DFT results

- a-InGaZnO₄ cooled at a rate of 270 × 10¹² K/s, Zn atom (bonded to 3 O; 3.17 Å from the defect) at an O vacancy holding one H (charge +1; as H on metal; the missing O was bonded to 1 In, 1 Ga and 1 Zn; nearest metals Ga at 1.8 Å, Zn at 1.9 Å, In at 2.2 Å, Zn at 3.2 Å and Ga at 3.2 Å): LAK on r²SCAN geometries (remark: such values missed their lab check; a learned potential made the glass) ⁶⁷Zn quadrupole coupling C_Q (eQV_zz/h) 47.3 MHz